Calculated properties

According to r2SCAN+rVV10, Mg₂ZnS₃ (Cmc2₁, orthorhombic) has an elastic shear modulus of 24 GPa and a tensile modulus of 63 GPa. According to r2SCAN+rVV10, BaBi₂ (P2₁/m, monoclinic) has an elastic shear modulus of 18 GPa and a tensile modulus of 46 GPa. According to DFT (r2SCAN), CuAg (P4/nmm, tetragonal) has an elastic shear modulus of 29 GPa and a tensile modulus of 82 GPa. At the DFT (PBEsol) level, B32 LiIn shows an elastic shear modulus of 12 GPa and a tensile modulus of 34 GPa. At the DFT (r2SCAN) level, MnFeAl₄ (P4/mmm, tetragonal) (no spin) shows an elastic shear modulus of 71 GPa and a tensile modulus of 186 GPa. According to DFT (r2SCAN), MgWN₂ (P6₃/mmc, hexagonal) has an elastic shear modulus of 214 GPa and a tensile modulus of 512 GPa. At the r2SCAN+rVV10 level, AcMnO₃ (Pm-3m, cubic) shows an elastic shear modulus of 101 GPa and a tensile modulus of 257 GPa. According to DFT (r2SCAN), CuIn3P2Te2 (P-4m2) has an elastic shear modulus of 27 GPa and a tensile modulus of 70 GPa. At the DFT (r2SCAN) level, HoFe₆Ge₆ (Cmcm, orthorhombic) shows an elastic shear modulus of 83 GPa and a tensile modulus of 205 GPa. According to r2SCAN+U, Cu₂CoO₃ (Pmmn, orthorhombic) has an elastic shear modulus of 53 GPa and a tensile modulus of 138 GPa. According to DFT (r2SCAN), Ba₃Fe₂O₆ (P2₁/c, monoclinic) has an elastic shear modulus of 34 GPa and a tensile modulus of 79 GPa. At the DFT (r2SCAN) level, LiLuW₂O₈ (P2/c, monoclinic) shows an elastic shear modulus of 46 GPa and a tensile modulus of 121 GPa.